orthorhombic BaO5Os [Imm2]; r2SCAN shifted to the HSE06 gap; long-wavelength limit of the optical refractive index n∞: 2.08; high-frequency dielectric constant: 4.34; RI at 589 nm: 2.21; long-wavelength refractive-index anisotropy: 0.280; birefringence (λ = 589 nm): 0.372; direct absorption onset at α = 1 μm⁻¹: 2.81 eV